First-principles data

crystal, system, functional, remark, QCC C_Q for In-115 [MHz]
amorphous InGaZnO4 of low density (5.53 g/cm³), "In atom (bonded to 6 O; 2.72 Å from the defect) at interstitial H (charge +1; as a hydroxyl; nearest metals Zn at 2.4 Å, In at 2.6 Å, In at 2.7 Å, Ga at 2.9 Å and In at 3.4 Å)", HSE06 on r²SCAN geometries, "such values missed their lab check, which had only other elements; a learned potential made the glass; includes a lasting rearrangement of the glass", 315